SrCuMnAs2 (I-4m2)
functional: SevenNet-l3i5 (machine-learned potential)
remark: doubtful: it relaxed to a cell whose proportions differ from the given one's by over 8%
E<sub>form</sub>: -0.58 eV atom⁻¹

ordered Hf<sub>0.5</sub>Zr<sub>0.5</sub>Mo<sub>2</sub> (F-43m)
functional: RPBE
remark: doubtful: it includes the strain energy of another functional's geometry
E<sub>form</sub>: -0.16 eV atom⁻¹

B2 NiAl (Pm-3m)
functional: revPBE
E<sub>form</sub>: -0.66 eV atom⁻¹
experiment: formation enthalpy -120 kJ/mol (B2)

HfZr<sub>2</sub>W<sub>3</sub>N<sub>6</sub> (P-6)
functional: PET-OMat-S (machine-learned potential)
E<sub>form</sub>: -1.07 eV atom⁻¹

In3AlN4 (C2/m)
functional: PBE
remark: doubtful: it includes the strain energy of another functional's geometry
E<sub>form</sub>: -0.09 eV atom⁻¹

Pd<sub>3</sub>Zn (P6<sub>3</sub>/mmc)
functional: PBE
E<sub>form</sub>: -0.31 eV atom⁻¹

Mn<sub>2</sub>SbBi (P-6m2)
functional: PBE
E<sub>form</sub>: 0.08 eV atom⁻¹

cubic BaTiO<sub>3</sub> (Pm-3m)
functional: MACE-MPA-0 (machine-learned potential)
E<sub>form</sub>: -3.22 eV atom⁻¹
experiment: BaTiO3 (P4mm): formation enthalpy -1659.8 kJ/mol (298 K)

Te<sub>11</sub>Se (C2)
functional: PBE+D3
remark: doubtful: it includes the strain energy of another functional's geometry
E<sub>form</sub>: 0.01 eV atom⁻¹

SrZrO<sub>3</sub> (Imma)
functional: PBE
E<sub>form</sub>: -3.32 eV atom⁻¹
experiment: SrZrO3 (Pnma): formation enthalpy -1767.3 kJ/mol (298 K)

ordered In<sub>0.4</sub>Ga<sub>0.6</sub>As<sub>0.6</sub>Sb<sub>0.4</sub> (R3m)
functional: LDA
E<sub>form</sub>: -0.12 eV atom⁻¹

Lu<sub>4</sub>S<sub>5</sub>O (C2)
functional: r2SCAN
E<sub>form</sub>: -2.51 eV atom⁻¹

ordered NaTa<sub>0.5</sub>Nb<sub>0.5</sub>O<sub>3</sub> (R3)
functional: revPBE
E<sub>form</sub>: -2.53 eV atom⁻¹

Ag<sub>5</sub>AuIn<sub>2</sub> (C222)
functional: PET-OMat-S (machine-learned potential)
E<sub>form</sub>: -0.08 eV atom⁻¹

ScAlO<sub>3</sub> (R32)
functional: LDA
E<sub>form</sub>: -3.78 eV atom⁻¹

AuSbTe<sub>2</sub> (R3m)
functional: PBE
E<sub>form</sub>: -0.05 eV atom⁻¹